Computed values

Compound & System & Theory & Remark & Result \\
\hline
amorphous Al$_{2}$O$_{3}$ with 7.2 OH per 100 Å² of surface & reaction HCOOH → O2CH* + H* (by O-H scission), A = 1.11 nm² per cell & r²SCAN+rVV10 & not checked against measurements; one patch of a glass that a learned potential made; the slab has a lower form & reaction energy from the separated reactants to the adsorbed products, with the surface annealed -1.50 eV \\
the reaction SiI2CH2CHCH2* → CH2CHCH2* + SiI2* on Si-terminated PtSi(011) (axes b < a < c) & - & optB88-vdW//rev-vdW-DF2 & not checked against measurements & ΔE of reaction with adsorbates at infinite separation 0.38 eV \\
AlN(0001) fully covered by NH$_{2}$ and NH$_{3}$ in a 3:1 ratio, one per top Al site & reaction N-H* + Ru(EtCp)(NC4H4) → N-Ru(NC4H4)* + EtCpH (Ru(EtCp)(NC4H4) = (ethylcyclopentadienyl)(pyrrolyl)ruthenium), A = 1.00 nm² per cell & r²SCAN+rVV10 & not checked against measurements; the polar slab has an unscreened field & reaction energy from the separated reactants to the adsorbed products -0.22 eV \\
*H$_{2}$O + *O → 2 *OH over NiSi(111) (Ni/Si-terminated) & - & optB88-vdW//rev-vdW-DF2 & not checked against measurements & ΔE of reaction with adsorbates at infinite separation -0.95 eV \\
reaction Al(CH3CH(CH2)CH3)3F* → Al(CH3CH(CH2)CH3)2F* + CH3CH(CH2)CH3* on Al-terminated γ-TiAl(110) & - & optB88-vdW//rev-vdW-DF2 & this method puts whole depositions too far uphill & ΔE of reaction with adsorbates at infinite separation 0.00 eV \\
Al(CH$_{3}$O)I$_{2}$(a) → Al(CH$_{3}$O)I(a) + I(a) on the Al-terminated (110) face of Al$_{3}$Ta & - & RPBE//rev-vdW-DF2 & this method puts whole depositions too far uphill & ΔE of reaction with adsorbates at infinite separation 0.31 eV \\
amorphous HfAl2O5 & reaction Hf-O + H2O → Hf-OH + H-O of one molecule with one Hf-O bond, at one 2 Å bond picked as typical, with the attacked Hf bonded to 7 O, and the leaving O to 1 Al and 2 Hf at angles of 103° and 121° to the bond & PBE0-D3(BJ) on r²SCAN+rVV10 geometries & the same calculation in r2SCAN+rVV10 missed its lab check on reaction energies; a learned potential made the glass; other bonds change too; the search is unsure in glasses with a metal; the attacked bond doesn't fully break & E(product) − E(empty glass) − E(free molecule) 0.16 eV \\
amorphous HfO$_{2}$ with 6.7 OH per 100 Å² of surface & reaction O-H* + Hf(NMe2)4 → O-Hf(NMe2)3* + HNMe2 (Hf(NMe2)4 = tetrakis(dimethylamido)hafnium) at a full inhibitor layer of hexamethyldisilazane (bound by SiMe3(NHSiMe3) + H* → SiC3H9* + SiC3H11N; 2.5 per nm²), A = 1.19 nm² per cell & optB88-vdW//r²SCAN+rVV10 & not checked against measurements; a surface atom is drawn up, over an unknown barrier; one patch of a glass that a learned potential made & reaction energy from the separated reactants to the adsorbed products -0.92 eV; ΔE$_{rxn}$ (separated reactants → separated products) -0.39 eV \\